crystal & system & functional & remark & result \\
\hline
C11b MoSi2 with Sb substituted on Si sites at the (114)[1-10] symmetric tilt grain boundary & substituting on the most compressed Si site, one solute atom per 0.81 nm² & r²SCAN & not checked against measurements & segregation energy relative to a substitutional site in bulk MoSi2 (negative = favorable segregation) 0.36 eV \\
Ni substituting for Si at the coincidence interface of tetragonal MoSi2(110) with Ti-terminated TiN(111) & substituting on the most compressed Si site, one solute atom per 0.71 nm², matched at 4:9 surface cells, rotated by 0.1°, TiN strained by 0.9% and 0.6% & r²SCAN & not checked against measurements; an idealized interface, with no sites tried inside the TiN & segregation energy relative to a substitutional site in bulk MoSi2 (negative = favorable segregation) -0.57 eV \\
Sb_Si at the coincidence interface of tetragonal MoSi2(110) with wurtzite AlN(000-1) terminated by N & one solute atom per 0.71 nm², matched at 4:9 surface cells, rotated by 0.1°, AlN strained by -2.8% and -3.1% & r²SCAN & not checked against measurements; an idealized interface, with no sites tried inside the AlN & energy of the solute at its most stable segregation site minus that on a substitutional site in bulk MoSi2 -1.16 eV \\
Cu substituting for Mo at the coincidence interface of tetragonal MoSi2(110) with Ta-terminated WC-type TaN(0001) & one solute atom per 0.71 nm², matched at 4:9 surface cells, rotated by 0.1°, TaN strained by 2.8% and 2.5% & PBEsol & not checked against measurements; an idealized interface, with no sites tried inside the TaN & energy of the solute at its most stable segregation site minus that on a substitutional site in bulk MoSi2 -2.28 eV \\
Cl substituting for Mo at the coincidence interface of tetragonal MoSi2(110) with Ru(0001) & substituting for Mo 1.3 Å from the interface plane, one solute atom per 1.24 nm², matched at 7:19 surface cells, rotated by 4.2°, Ru strained by 1.6% and 1.3% & r²SCAN & not checked against measurements; an idealized interface, with no sites tried inside the Ru & segregation energy relative to a substitutional site in bulk MoSi2 (negative = favorable segregation) -3.14 eV \\